Calculated properties

1. PbFe2TiO6 in R3, on the lattice of PbFe2SnO6: PW91 (remark: doubtful) electron band mass 4.38 m_e
2. monoclinic ZrO2, -1.5% (001) biaxial strain: PBE electron band mass 1.76 m_e